Calculated properties

compound, symmetry, case, theory, remark, ionization energy [eV]
Al3B2As5(100), #119, 3.7 Å thick film, HISS, -, 5.89
Cd5S2Se3(100), #44, 6.3 Å thick film, HSE06, -, 6.29
HfSn4S9Se, Cm, "sheet, 1 layer", LDA, -, 6.20
Sb3AsS6, -, "neutral As-on-Sb antisite (3-fold site) in a sheet, 40-atom cell", r2SCAN, doubtful, 5.59
Sn2SSe, Pmc21, "sheet, 1 layer", HSE06@PBE, -, 4.84
Rb2CuAuCl2Br4(100), #139, 11.1 Å thick film, HISS, -, 6.86
HfZrSn2S8(100), #119, 4.2 Å thick film, r2SCAN+D3(BJ)-ATM, -, 6.10
Sn2GeSi, P21/m, "(001) surface, 20.9 Å film, hydrogen-capped", TASK, -, 4.47
KPtO6I(11-20), #149, 10.4 Å thick film, PBEsol, -, 6.30
SrAsH(110), #11, 15.8 Å thick film, HISS, -, 4.20
InAl2As3(100), #31, 12.3 Å thick film, PBEsol+D3, -, 5.15
BiIn3Te6, #11, "2D form, 1 layer thick", HSE06+D3(BJ), -, 4.69
Hg2STe(110), #122, 4.4 Å thick film, r2SCAN+SOC, -, 5.43
MgZnS2, P3m1, "(11-20) surface, 5.8 Å film", r2SCAN, -, 6.44
Sc2S3(010), #15, 5.4 Å thick film, WC, -, 5.57
Cs2MgCl4(001), #139, 8.4 Å thick film, r2SCAN, -, 5.97
In2Ga4Te5Se, Cm, "sheet, 2 layers", rVV10, doubtful, 5.08
orthorhombic YInO3(100), -, 5.8 Å thick film, HSE06, -, 6.57
CuAsSe2, -, "(100) surface slab, thickness ≈ 8 Å, indices referred to the ordered cell, Sb substituted for the outermost As", PBEsol, -, 4.63
Ti2Sn3S4Se6, #8, "2D form, 1 layer thick", rev-vdW-DF2, doubtful, 5.99
InTe, #166, "2D form, thickness of 2 layers", r2SCAN+D4+SOC, -, 5.18
Re2SSeTe2, P-1, "sheet, 1 layer", r2SCAN+D3(BJ), -, 5.14
ZnSiO3(010), #30, 3.6 Å thick film, r2SCAN, -, 6.39
Rb2HOBr(010), #11, 6.6 Å thick film, HISS, -, 6.03